[r2SCAN] MnCoIr2 [#51]: magnetic moment per atom = 0.00 Bohr magnetons per atom
[r²SCAN+rVV10] Mn3RuGaSb5 [#186]: magnetic moment per atom = 1.16 Bohr magnetons per atom
[HSE06] W5O2N6 [#186]: magnetic moment per atom = 0.00 Bohr magnetons per atom
[r²SCAN+rVV10] Cs2Cu2Te7Se [#4]: magnetic moment per atom = 0.00 Bohr magnetons per atom
[r2SCAN] ZnAlN [#160]: magnetic moment per atom = 0.00 Bohr magnetons per atom
[r²SCAN+rVV10] V2AlAs3 [#139]: magnetic moment per atom = 0.00 Bohr magnetons per atom
[r²SCAN+rVV10] BaSb2 [#191]: magnetic moment per atom = 0.00 Bohr magnetons per atom
[r²SCAN+U] Cu3ScO6 [#65]: magnetic moment per atom = 0.00 Bohr magnetons per atom
[r2SCAN] Pd3Sb [I4/mmm]: magnetic moment per atom = 0.00 Bohr magnetons per atom
[r2SCAN] Ti2NiPd [#25] (remark: the magnetic order is undecided): magnetic moment per atom = 0.00 Bohr magnetons per atom
[r2SCAN] LaNb3Ga2B4 [#12]: magnetic moment per atom = 0.00 Bohr magnetons per atom
[r²SCAN+U] Bi12NiO20 [#5]: magnetic moment per atom = 0.00 Bohr magnetons per atom
[r2SCAN] SrO [P6222]: magnetic moment per atom = 0.00 Bohr magnetons per atom
[r²SCAN+rVV10] GaTiSbO6 [#162]: magnetic moment per atom = 0.00 Bohr magnetons per atom
[r2SCAN] Fe3Pt8Al [P2/m]: magnetic moment per atom = 0.00 Bohr magnetons per atom
[r2SCAN] CuWO3 [#12]: magnetic moment per atom = 0.00 Bohr magnetons per atom
[r2SCAN] SrVO3 [P63/mmc]: magnetic moment per atom = 0.20 Bohr magnetons per atom
[r2SCAN] Mo2AlC MAX phase: magnetic moment per atom = 0.00 Bohr magnetons per atom
[r²SCAN+U] LiMn4O8 [#8]: magnetic moment per atom = 0.00 Bohr magnetons per atom
[PBEsol] Ni2Pd11Sn3 [#123] (remark: the magnetic order is undecided): magnetic moment per atom = 0.00 Bohr magnetons per atom
[r²SCAN+rVV10] PdC [#166]: magnetic moment per atom = 0.00 Bohr magnetons per atom
[HSEsol] Cs2LiNbSe4 [#5]: magnetic moment per atom = 0.00 Bohr magnetons per atom
[HSE06] Rb2MnBrCl6 [#12] (remark: the magnetic order is undecided): magnetic moment per atom = 0.00 Bohr magnetons per atom
[r2SCAN] BaIrTe3 [#14]: magnetic moment per atom = 0.00 Bohr magnetons per atom
[r2SCAN] Sr3O2(SO4) [P21/c]: magnetic moment per atom = 0.00 Bohr magnetons per atom
[r2SCAN] Bi2O3 [#63]: magnetic moment per atom = 0.00 Bohr magnetons per atom
[r²SCAN+U] NiVF4 [P21212]: magnetic moment per atom = 0.00 Bohr magnetons per atom
[r2SCAN] TiNb4S8 [R3m]: magnetic moment per atom = 0.00 Bohr magnetons per atom
[r2SCAN] MgSc6VN8 [#225]: magnetic moment per atom = 0.06 Bohr magnetons per atom
[r2SCAN] NbBe12 [#139]: magnetic moment per atom = 0.00 Bohr magnetons per atom
[r²SCAN+rVV10] AgSc2O2(PO4) [P212121]: magnetic moment per atom = 0.00 Bohr magnetons per atom
[r2SCAN] Tl2O3 [Ia-3]: magnetic moment per atom = 0.00 Bohr magnetons per atom